Computed values

Ba1 Hf2 O6 Pb1 (space group P4/mmm), ε_biax = -1.6% in the (001) plane by vdW-DF -> mean electron effective mass 0.65 m_e
WSSe (space group Cm), +1.6% biaxial strain in the (100) plane, other dimensions held by GFN1-xTB (tight binding) -> mean electron effective mass 0.66 m_e